Relaxed structures from a DFT study of Ga on Si's site near the interface of SiO2 on the polar faces of Al0.25Ga0.75N

They can include metastable forms and reference structures, such as a clean host or a free molecule. Learned potentials proposed many of the starting structures, and made any amorphous part.

A periodic cell (Al20Ga59H6N75O73Si33), relaxed in r2SCAN:
266
Lattice="11.4786 0 0 -0.4415 11.4701 0 0.8757 -0.6175 24.9292" pbc="T T T"
N 2.293 8.825 0.433
N 8.486 7.168 0.452
N 4.604 11.047 0.629
N 9.387 4.14 0.669
N 6.231 4.859 0.732
N 3.285 5.692 0.726
N 0.15 6.434 0.672
N 5.407 7.903 0.68
N 10.744 9.554 0.824
N 7.755 10.318 0.795
N 1.854 0.388 0.871
N 10.355 1.116 0.921
N 7.212 1.878 0.863
N 1.023 3.374 0.85
N 4.124 2.674 0.966
Ga 8.022 5.398 1.239
Ga 10.282 7.696 1.216
Ga 4.078 9.258 1.242
Ga 3.713 0.838 1.349
Ga 11.142 4.691 1.325
Ga 1.905 7.009 1.26
Ga 7.214 8.495 1.289
Al 1.038 10.037 1.299
Ga 6.794 0.072 1.395
Ga 9.003 2.384 1.409
Ga 2.771 3.957 1.447
Al 5.013 6.144 1.379
Al 9.464 10.838 1.421
Al 0.569 1.642 1.468
Ga 5.903 3.151 1.517
N 8.031 5.447 3.229
N 1.97 7.009 3.246
N 10.272 7.717 3.196
N 7.157 8.481 3.24
N 4.104 9.218 3.226
N 1.098 9.975 3.203
N 6.772 0.081 3.319
N 3.718 0.846 3.3
N 0.62 1.637 3.324
N 8.97 2.401 3.346
N 11.167 4.688 3.272
N 5.006 6.21 3.276
N 9.434 10.786 3.294
N 5.907 3.198 3.418
N 2.804 3.991 3.37
Ga 1.938 0.321 3.899
Ga 10.317 1.115 3.937
Ga 9.391 4.21 3.926
Al 6.321 4.973 3.929
Al 3.26 5.746 3.916
Ga 0.16 6.479 3.876
Ga 8.515 7.22 3.891
Al 5.427 7.98 3.874
Al 2.378 8.753 3.894
Ga 10.774 9.495 3.868
Ga 7.662 10.262 3.933
Ga 4.568 11.013 3.942
Ga 7.212 1.873 3.987
Ga 4.118 2.651 3.966
Ga 1.022 3.433 3.956
N 1.942 0.345 5.834
N 6.332 4.98 5.819
N 3.238 5.765 5.813
N 0.192 6.461 5.846
N 8.531 7.255 5.843
N 5.421 8.034 5.782
N 2.411 8.746 5.813
N 10.782 9.52 5.812
N 10.323 1.117 5.866
N 7.198 1.844 5.912
N 4.119 2.655 5.894
N 0.998 3.451 5.882
N 9.449 4.222 5.869
N 7.63 10.314 5.88
N 4.605 11.013 5.896
Al 1.934 6.993 6.434
Al 6.773 0.094 6.504
Ga 3.704 0.847 6.501
Ga 0.621 1.63 6.489
Ga 8.99 2.406 6.471
Ga 5.905 3.195 6.504
Ga 2.786 3.969 6.471
Al 11.19 4.709 6.462
Ga 8.089 5.473 6.525
Ga 5.017 6.254 6.518
Ga 10.312 7.752 6.473
Ga 7.184 8.512 6.513
Al 4.147 9.26 6.473
Ga 1.063 10.036 6.478
Ga 9.441 10.787 6.466
N 11.2 4.691 8.341
N 1.945 6.982 8.328
N 6.776 0.123 8.395
N 3.688 0.902 8.446
N 0.666 1.594 8.426
N 8.992 2.401 8.384
N 5.88 3.242 8.449
N 2.826 3.936 8.4
N 10.296 7.791 8.416
N 4.19 9.247 8.385
N 1.086 10.109 8.438
N 9.457 10.784 8.395
N 8.052 5.463 8.47
N 5.074 6.263 8.507
N 7.15 8.499 8.472
Ga 10.326 1.119 8.996
Ga 7.223 1.928 9.046
Al 4.132 2.694 8.963
Ga 9.435 4.185 9.03
Ga 0.141 6.484 8.965
Ga 2.394 8.771 8.959
Ga 7.68 10.3 9.025
Al 1.975 0.388 9.073
Ga 1.045 3.413 9.052
Al 6.339 4.966 9.144
Ga 3.282 5.705 9.054
Ga 8.534 7.259 9.122
Ga 10.796 9.559 9.105
Ga 4.576 11.061 9.056
Al 5.44 8.027 9.173
N 4.108 2.751 10.794
N 10.325 1.148 10.894
N 9.456 4.13 10.932
N 0.18 6.517 10.882
N 2.383 8.708 10.9
N 7.725 10.319 10.936
N 2.018 0.421 11.014
N 7.273 1.944 10.994
N 1.013 3.341 10.989
N 3.221 5.744 11.032
N 4.558 11.052 11.039
N 6.345 4.949 11.089
N 8.561 7.271 11.058
N 10.855 9.614 11.097
N 5.371 8.105 11.162
Al 1.897 6.974 11.256
Ga 6.822 0.138 11.54
Ga 11.214 4.699 11.546
Ga 3.83 1.034 11.559
Al 0.577 1.576 11.577
Al 9.045 2.401 11.575
Ga 5.836 3.11 11.611
Ga 1.207 10.091 11.62
Ga 9.464 10.869 11.586
Ga 2.768 3.913 11.678
Ga 8.184 5.431 11.677
Ga 7.25 8.571 11.709
Al 3.97 9.366 11.693
Ga 5.006 6.228 11.798
Ga 10.357 7.77 11.764
O 5.05 2.017 13.066
O 2.706 9.871 13.132
O 11.761 1.013 13.198
H 2.806 3.785 13.194
O 7.001 -0.019 13.308
O 9.351 2.185 13.259
O 11.415 5.178 13.274
H 10.576 7.898 13.272
O 8.726 5.27 13.379
O 7.59 8.967 13.468
O 5.049 5.94 13.601
O 9.156 11.096 13.733
Si 10.354 1.165 13.995
Si 7.581 10.465 14.051
Si 10.111 5.284 14.214
O 3.37 7.713 14.328
Si 5.201 2.338 14.684
Si 3.105 9.274 14.654
O 6.423 3.438 14.757
Si 4.16 6.378 14.877
O 4.521 10.004 14.884
O 10.095 6.631 15.137
O 3.771 2.834 15.238
O 2.996 5.307 15.225
O 10.159 4.06 15.251
O 10.661 1.552 15.52
O 5.588 1.033 15.556
O 7.024 10.568 15.577
O 1.189 3.241 15.674
Si 5.454 10.945 15.817
Si 2.669 3.858 15.886
O 7.766 5.696 15.864
O 2.11 9.393 15.906
Si 7.131 4.179 16.037
Si 11.104 3.064 16.073
O 5.03 6.727 16.234
Si 8.976 6.782 16.271
O 8.789 8.423 16.452
O 11.191 9.639 16.724
O 8.11 3.114 16.761
O 5.882 4.404 17.056
Si 1.213 9.273 17.284
Si 9.689 9.463 17.327
O 5.024 10.558 17.325
O 0.399 5.568 17.369
O 2.917 3.921 17.458
O 10.603 3.073 17.619
Si 5.544 5.903 17.571
O 8.928 10.888 17.594
O 9.346 6.356 17.777
Si 9.052 3.078 18.092
O 1.297 7.932 18.172
O 1.779 10.467 18.278
O 6.834 6.419 18.43
O 4.366 5.811 18.644
Si 0.8 6.363 18.626
Si 5.645 -0.442 18.841
Si 3.192 4.71 18.826
O 9.985 8.943 18.837
Si 8.745 0.11 18.94
O 8.863 1.706 18.921
Si 8.31 5.901 18.915
O 7.188 -0.207 19.139
O 4.804 0.928 19.101
O 8.52 4.288 19.058
O 2.007 5.57 19.465
Si 1.995 -0.375 19.749
O 2.301 1.224 19.748
O 3.738 3.476 19.743
O 4.755 9.793 19.846
Si 3.776 1.894 19.933
O 11.297 6.593 19.992
Si 10.208 9.822 20.181
O 9.03 10.929 20.248
O 8.667 6.619 20.322
O 11.566 10.697 20.261
Si 10.111 7.054 20.941
O 2.574 10.568 20.928
O 10.19 8.653 21.285
Si 3.989 9.897 21.25
O 4.351 1.81 21.453
O 5.463 -0.5 22.155
O 3.729 8.656 22.258
O 10.064 6.405 22.491
Si 5.152 1.126 22.608
O 1.611 7.284 23.197
O 6.124 8.606 23.183
O 6.469 1.738 23.277
O 5.298 3.984 23.318
O 8.744 4.026 23.348
O 11.46 4.261 23.276
O 10.175 1.889 23.369
O 2.743 4.639 23.359
O 7.401 6.221 23.389
O 1.522 0.868 23.498
O 4.722 6.496 23.491
O 8.726 8.318 23.508
Si 2.716 8.37 23.532
O 7.712 10.868 23.466
Ga 1.19 5.551 23.632
Si 8.961 6.733 23.621
O 2.032 9.862 23.622
O 10.308 10.35 23.579
Ga 7.015 3.617 23.722
Ga 6.012 10.312 23.677
O 4.076 0.688 23.767
Si 10.192 3.435 23.777
Si 6.151 7.181 23.835
Ga 11.258 0.581 23.873
Si 4.198 4.993 23.859
Si 8.841 9.843 23.945
Si 2.672 -0.066 24.055
H 11.57 9.025 24.731
H 8.061 1.223 24.767
H 1.936 2.753 24.755
H 5.056 2.11 24.883

A periodic cell (Al40Ga119H12N150O146Si65, charge +2, net moment 1 μB), relaxed in HSE06:
532
Lattice="11.0371 11.4701 0 -11.9201 11.4701 0 0.8757 -0.6175 24.9292" pbc="T T T"
N 2.299 8.853 0.441
N 1.838 20.285 0.449
N -3.025 7.19 0.546
N -3.447 18.653 0.485
N -6.876 11.043 0.609
N -2.097 4.161 0.675
N 3.281 5.721 0.712
N 0.142 6.459 0.679
N -6.092 7.91 0.714
N 5.403 7.938 0.69
N 4.6 11.075 0.653
N -2.538 15.623 0.689
N -5.698 16.362 0.75
N 2.832 17.159 0.744
N -0.298 17.9 0.712
N 1.018 3.392 0.847
N -0.732 9.566 0.835
N 7.749 10.339 0.819
N 5.783 16.338 0.753
N -1.188 21.026 0.84
N -1.118 1.131 0.927
N -3.721 10.307 0.855
N -10.063 11.864 0.884
N 1.408 11.87 0.865
N -1.582 12.597 0.935
N -4.721 13.368 0.877
N 6.77 13.367 0.879
N 0.574 14.847 0.863
N -7.807 14.163 0.966
N 3.676 14.152 0.991
Ga -1.202 7.715 1.242
Ga -7.412 9.287 1.235
Ga -1.642 19.174 1.232
Ga -0.337 4.704 1.32
Ga -3.469 5.396 1.274
Ga 1.904 7.032 1.256
Ga -4.305 8.514 1.35
Ga 7.209 8.515 1.301
Ga 4.071 9.28 1.253
Al 1.039 10.049 1.298
Ga -8.195 12.312 1.316
Ga -0.788 16.159 1.348
Ga -3.909 16.879 1.25
Ga 1.46 18.486 1.276
Al 0.59 21.519 1.291
Ga -2.471 2.396 1.404
Ga 2.77 3.975 1.425
Al 5.004 6.169 1.378
Al -2.016 10.846 1.439
Al 9.468 10.854 1.424
Ga -5.151 11.551 1.362
Ga 6.354 11.565 1.413
Ga 3.26 12.322 1.369
Ga -2.939 13.864 1.415
Al 4.556 17.621 1.396
Al 0.581 1.651 1.462
Al 0.113 13.118 1.469
Ga -6.031 14.639 1.507
Ga 5.454 14.628 1.533
Ga 2.318 15.43 1.463
N -3.461 5.446 3.248
N 1.958 7.018 3.242
N -1.22 7.722 3.211
N 7.147 8.49 3.245
N -7.391 9.222 3.23
N 4.093 9.23 3.231
N 1.088 9.982 3.205
N -3.9 16.923 3.235
N -1.659 19.189 3.208
N 0.646 21.447 3.203
N 0.614 1.647 3.321
N -0.323 4.697 3.267
N 4.993 6.223 3.273
N -4.344 8.485 3.278
N -2.053 10.791 3.308
N 9.427 10.795 3.296
N -5.164 11.56 3.306
N 6.32 11.563 3.331
N -8.208 12.325 3.288
N 3.263 12.323 3.313
N 0.167 13.111 3.326
N 8.52 13.88 3.343
N -0.767 16.159 3.289
N 4.55 17.68 3.29
N 1.517 18.479 3.259
N 2.793 4.005 3.356
N -2.966 13.879 3.352
N -6.026 14.68 3.414
N 5.453 14.673 3.432
N 2.349 15.464 3.384
Ga 1.016 3.444 3.936
Ga -2.094 4.213 3.922
Al 3.249 5.753 3.902
Ga 0.153 6.482 3.867
Ga -2.983 7.221 3.894
Al -6.079 7.984 3.88
Al 5.417 7.987 3.864
Al 2.368 8.756 3.884
Ga -0.717 9.5 3.861
Ga -3.84 10.277 3.92
Ga 7.654 10.269 3.919
Ga -6.923 11.019 3.92
Ga 4.558 11.02 3.936
Ga -9.983 11.797 3.873
Ga 1.483 11.796 3.893
Ga -1.621 12.594 3.923
Ga 9.871 12.596 3.918
Ga -7.813 14.128 3.942
Ga -2.546 15.684 3.925
Al -5.613 16.448 3.917
Al 5.864 16.446 3.938
Al 2.804 17.219 3.923
Ga -0.29 17.951 3.875
Ga -3.419 18.692 3.885
Al 1.926 20.225 3.888
Ga -1.153 20.97 3.855
Ga -4.73 13.346 3.97
Ga 6.766 13.353 3.985
Ga 3.665 14.13 3.969
Ga 0.567 14.908 3.954
N 3.224 5.764 5.803
N 0.178 6.456 5.838
N -2.971 7.247 5.84
N -6.079 8.025 5.785
N 5.409 8.03 5.769
N 2.393 8.742 5.805
N -0.72 9.515 5.805
N -9.992 11.813 5.819
N 1.482 11.814 5.833
N 9.867 12.591 5.849
N -5.604 16.448 5.81
N 5.873 16.446 5.827
N 2.781 17.229 5.822
N -0.262 17.926 5.846
N -3.408 18.718 5.833
N 1.951 20.211 5.812
N -1.156 20.987 5.802
N 0.986 3.454 5.866
N -2.044 4.221 5.864
N -3.873 10.311 5.868
N 7.615 10.312 5.864
N -6.894 11.009 5.881
N 4.587 11.013 5.889
N -1.619 12.589 5.851
N -4.743 13.315 5.901
N 6.745 13.319 5.909
N -7.816 14.126 5.879
N 3.663 14.125 5.899
N 0.543 14.921 5.879
N -2.49 15.692 5.867
Ga 0.606 1.631 6.45
Ga 2.774 3.966 6.443
Al -0.304 4.702 6.446
Al 1.918 6.984 6.412
Ga -1.191 7.739 6.438
Al 4.136 9.253 6.438
Ga 1.04 10.028 6.44
Ga -2.069 10.79 6.428
Ga 9.422 10.791 6.428
Ga -2.953 13.877 6.447
Al 1.477 18.457 6.426
Ga -1.628 19.213 6.44
Ga 0.606 21.504 6.445
Ga -3.407 5.466 6.515
Ga 5.005 6.25 6.491
Ga -4.317 8.51 6.491
Ga 7.171 8.509 6.484
Al -7.348 9.257 6.45
Al -5.169 11.563 6.476
Al 6.322 11.564 6.472
Ga -8.228 12.318 6.467
Ga 3.249 12.319 6.476
Ga 0.151 13.105 6.455
Ga 8.538 13.878 6.455
Ga -6.035 14.665 6.485
Ga 5.448 14.663 6.498
Ga 2.328 15.435 6.463
Al -0.749 16.175 6.45
Ga -3.853 16.938 6.51
Ga 4.559 17.72 6.512
N -0.303 4.678 8.33
N 1.924 6.971 8.316
N 4.175 9.23 8.348
N -0.743 16.149 8.332
N 1.488 18.441 8.331
N 0.643 1.595 8.391
N 2.812 3.932 8.377
N -1.22 7.763 8.378
N 7.138 8.487 8.442
N -7.306 9.234 8.364
N 1.046 10.089 8.41
N -2.066 10.784 8.358
N 9.428 10.787 8.358
N -5.17 11.586 8.366
N 6.32 11.587 8.359
N -8.249 12.366 8.421
N 3.225 12.364 8.433
N 0.186 13.068 8.391
N -2.951 13.868 8.363
N 8.537 13.87 8.371
N -6.059 14.708 8.442
N 5.42 14.703 8.448
N 2.367 15.396 8.398
N -1.653 19.237 8.382
N 0.618 21.567 8.42
N -3.446 5.446 8.464
N 5.06 6.251 8.481
N -4.352 8.486 8.452
N -3.893 16.918 8.461
N 4.615 17.718 8.504
Ga 0.111 6.474 8.921
Ga 2.384 8.764 8.892
Al -7.806 14.157 8.933
Al 3.676 14.162 8.947
Ga -0.326 17.943 8.932
Ga 1.944 20.235 8.919
Ga 1.035 3.406 9.009
Ga -2.067 4.177 9.022
Ga 3.278 5.696 9.016
Ga -0.755 9.532 9.009
Ga -3.841 10.29 8.988
Ga 7.653 10.29 8.977
Ga -6.921 11.045 9.014
Ga 4.573 11.038 8.985
Al -9.97 11.86 8.999
Al 1.485 11.855 8.967
Ga -1.628 12.583 8.952
Ga 9.868 12.585 8.955
Ga -4.715 13.384 9.009
Ga 6.769 13.385 9.014
Ga 0.583 14.877 9.026
Ga -2.51 15.645 9.011
Ga 2.83 17.162 9.039
Ga -1.176 21.006 9.019
Ga -2.979 7.241 9.094
Al 5.433 8.008 9.128
Al -5.604 16.431 9.137
Al 5.883 16.427 9.139
Ga -3.409 18.708 9.09
Al -6.058 8.013 9.151
N 0.152 6.509 10.843
N -7.834 14.2 10.777
N 3.652 14.183 10.8
N -2.039 4.122 10.943
N 2.353 8.721 10.853
N -3.804 10.302 10.902
N 7.689 10.305 10.888
N 1.502 11.86 10.912
N -1.625 12.597 10.855
N 9.873 12.603 10.859
N -2.482 15.587 10.922
N -0.283 17.972 10.851
N 1.914 20.183 10.882
N 1.008 3.335 10.951
N 3.207 5.753 10.995
N -2.948 7.247 11.033
N -0.724 9.571 11.001
N -6.944 11.025 10.992
N 4.544 11.026 10.966
N -9.939 11.874 10.953
N -4.652 13.39 10.952
N 6.83 13.388 10.953
N 0.555 14.796 10.969
N 2.761 17.2 11.026
N -3.379 18.707 11.028
N -1.141 21.047 11.006
N -6.124 8.08 11.133
N 5.372 8.082 11.098
N -5.61 16.418 11.115
N 5.894 16.406 11.094
Al 1.872 6.973 11.16
Al 1.432 18.435 11.193
Ga 1.076 10.055 11.305
Ga 3.308 12.417 11.316
Ga -8.118 12.458 11.446
Ga 0.659 21.538 11.36
Al 0.56 1.577 11.521
Ga -0.263 4.689 11.493
Ga -2.075 10.851 11.512
Ga 9.424 10.851 11.501
Ga -5.138 11.599 11.518
Ga 6.353 11.599 11.505
Al 0.095 13.036 11.516
Al 8.589 13.844 11.538
Al -2.895 13.852 11.537
Ga -0.72 16.16 11.515
Ga 2.758 3.917 11.631
Ga 7.238 8.549 11.649
Al 3.998 9.327 11.637
Ga -6.085 14.556 11.558
Ga 5.407 14.562 11.593
Ga -3.305 5.425 11.684
Ga -1.165 7.741 11.715
Ga -4.257 8.552 11.675
Al -7.506 9.339 11.699
Ga 2.308 15.362 11.667
Ga -3.749 16.883 11.675
Ga -1.594 19.212 11.721
Ga 4.967 6.249 11.796
Ga 4.546 17.691 11.778
O -6.723 13.431 12.992
O -0.165 12.464 13.139
O 4.838 13.605 13.1
O 0.291 1.065 13.16
H 2.823 3.865 13.156
O -0.026 5.158 13.229
H -0.919 7.873 13.231
O -8.46 9.641 13.211
O 3.092 9.61 13.153
O -2.58 13.627 13.23
O 8.876 13.618 13.236
H 2.354 15.229 13.191
O -0.509 16.651 13.245
H -1.361 19.35 13.235
O 6.534 11.345 13.264
O -4.971 11.357 13.282
O -2.711 5.399 13.409
O -3.877 8.918 13.438
O 7.641 8.913 13.404
O -3.186 16.718 13.386
O 4.866 6.274 13.633
O 9.176 11.067 13.62
O 4.589 17.493 13.597
O -2.345 11.065 13.656
Si -1.579 12.581 13.915
Si 9.906 12.595 13.918
Si -3.914 10.415 14.009
Si 7.619 10.409 13.967
Si -1.31 5.245 14.172
Si -1.797 16.716 14.198
Si -6.628 13.697 14.603
Si 3.265 9.315 14.73
Si 4.926 13.789 14.697
Si -8.288 9.215 14.785
O -5.508 14.884 14.795
O 2.944 19.097 14.826
O 6.089 14.932 14.942
O -8.145 14.111 14.981
Si 3.815 17.755 14.977
O -1.269 3.957 15.145
Si 4.147 6.405 15.066
O 3.206 7.744 15.054
O 4.68 9.94 15.103
O -6.928 9.935 15.213
O 3.43 14.137 15.226
O -1.648 15.476 15.225
O -1.814 18.016 15.199
O 3.097 5.185 15.326
O -1.161 6.473 15.28
O 2.68 16.627 15.274
O -0.799 1.464 15.476
O 7.195 10.548 15.525
O -1.229 12.923 15.457
O 1.24 3.245 15.626
O 2.058 9.986 15.646
O -4.379 10.522 15.562
O -6.231 12.461 15.553
O 5.348 12.491 15.555
Si 2.807 3.652 15.768
O -9.522 9.514 15.808
O 0.818 14.645 15.753
Si -0.312 2.956 15.943
Si 5.658 10.95 15.874
Si 2.356 15.16 15.865
O -4.145 17.042 15.915
Si -5.918 10.93 15.959
Si -0.774 14.402 16.013
O -3.429 5.491 16.137
Si -4.769 15.528 16.096
Si 6.864 15.473 16.241
O -6.205 6.443 16.279
Si -2.962 18.13 16.311
Si -2.265 6.604 16.416
O 5.149 6.554 16.365
O 8.674 8.264 16.556
O -0.428 9.897 16.607
O -2.54 8.188 16.68
O -3.73 14.467 16.74
O -0.944 21.105 16.654
Si 1.143 9.866 16.941
O 7.85 14.361 16.877
Si 0.592 20.83 17.14
O -5.95 15.696 17.195
O 3.197 3.484 17.305
O 0.519 7.404 17.381
Si -1.792 9.434 17.419
Si 9.534 9.382 17.37
O 5.307 10.657 17.42
O 2.658 15.237 17.437
O 5.703 15.691 17.352
O -0.681 3.222 17.528
O -6.199 10.675 17.513
O 1.463 8.248 17.65
O -1.25 14.472 17.575
Si -5.747 5.748 17.678
Si 5.575 5.708 17.707
O 8.709 10.76 17.688
O -2.781 10.652 17.753
O -2.482 17.633 17.774
O 0.673 19.38 17.914
O -1.69 6.128 17.961
Si -2.174 2.957 18.14
Si -2.807 14.402 18.078
O -9.964 10.492 18.215
O 1.634 10.702 18.221
O -4.398 6.312 18.474
Si 3.138 4.385 18.629
O 4.248 5.584 18.626
O 6.88 6.199 18.59
O 1.662 4.999 18.72
Ga 0.234 5.985 18.742
Si 2.802 16.146 18.74
O 4.047 17.192 18.692
O -1.185 8.962 18.853
Si 5.265 11.259 18.891
O -3.007 13.016 18.874
O -1.985 20.357 18.863
Si -2.984 5.752 19.04
Si 8.277 11.598 19.019
O 4.195 12.482 19.005
O 8.936 13.068 18.971
O 1.468 17.014 18.959
Si -3.499 17.202 18.957
O -2.722 4.157 19.126
Si -6.308 10.948 19.094
Si -3.269 11.454 19.105
O -3.295 15.591 19.08
O 6.708 11.864 19.217
O -7.197 12.288 19.297
Si 0.973 18.521 19.276
O -4.78 11.197 19.536
Si -10.14 11.054 19.731
O 3.556 3.344 19.772
O -6.912 9.625 19.842
Si 1.552 11.183 19.796
O 3.143 15.02 19.846
O 2.219 1.128 19.89
O 4.958 9.989 19.902
O 1.795 12.774 19.885
Si 3.286 13.432 19.978
O 2.19 19.26 20.033
Si -8.223 13.254 20.112
Si 10.049 9.8 20.201
O 11.288 10.824 20.174
Si -1.172 9.792 20.263
O -2.386 10.834 20.319
O 8.755 10.756 20.314
O -2.996 17.931 20.305
O -0.314 18.295 20.262
O -0.075 6.415 20.422
O -2.689 6.534 20.401
O 0.158 10.685 20.386
Si -8.145 9.06 20.738
O -9.231 10.251 20.794
O 2.67 10.553 20.777
Si -1.7 18.549 21.056
Si -1.34 7.006 21.191
O -1.246 8.611 21.339
Si 4.077 9.95 21.252
O -1.794 20.145 21.331
O 4.03 13.316 21.401
O -7.633 13.352 21.606
O -6.142 11.209 22.127
O 3.759 8.668 22.172
O 4.986 11.018 22.246
O -7.836 8.613 22.277
O -1.817 17.915 22.576
O -1.432 6.407 22.698
Si -6.684 12.615 22.65
Si 4.711 12.659 22.651
O 5.371 4.254 23.213
O 1.656 7.318 23.191
O -5.375 8.596 23.202
O 6.128 8.662 23.192
O -0.013 4.288 23.286
O 2.756 4.699 23.34
O 6.038 13.229 23.32
O 4.85 15.447 23.337
O -0.449 15.727 23.289
O 1.104 18.754 23.256
O -1.253 1.909 23.375
O -2.735 4.011 23.351
O 7.382 6.28 23.393
O -5.506 13.422 23.414
O -1.766 13.39 23.385
O -3.153 15.596 23.397
O 2.302 16.119 23.367
O 1.567 0.867 23.511
O -4.096 6.217 23.457
O 4.643 6.65 23.549
Si 2.796 8.375 23.51
O 7.727 10.895 23.495
O 1.037 12.302 23.496
O 4.278 17.953 23.517
O -2.787 8.33 23.551
O 8.726 8.336 23.551
O 2.165 9.899 23.575
Ga -5.493 10.338 23.558
O -1.18 10.335 23.628
O 10.31 10.366 23.61
O -3.754 10.892 23.591
Si 2.231 19.833 23.566
Ga 1.199 5.583 23.65
O -9.49 9.847 23.678
Ga 6.03 10.355 23.722
Ga -4.912 15.195 23.734
Ga 0.746 17.014 23.689
Si -2.973 18.217 23.672
Si -1.277 3.451 23.787
Si 4.199 5.091 23.84
Si -2.577 6.76 23.77
O -7.775 12.075 23.799
O 3.569 12.302 23.754
Si -1.732 14.934 23.803
Ga 6.574 15.112 23.758
Ga -0.178 0.591 23.879
Si -5.354 7.195 23.873
Si 6.135 7.24 23.851
Ga -0.706 12.057 23.891
Si 3.753 16.46 23.883
Si -2.65 9.847 24.02
Si 8.847 9.863 23.977
Si -9.205 11.39 24.059
Si 2.231 11.433 24.055
H 0.083 9.042 24.745
H -0.356 20.501 24.75
H 1.93 2.748 24.753
H -3.888 12.723 24.783
H 7.612 12.706 24.786
H 1.485 14.23 24.769
H -6.826 13.584 24.885
H 4.599 13.59 24.911
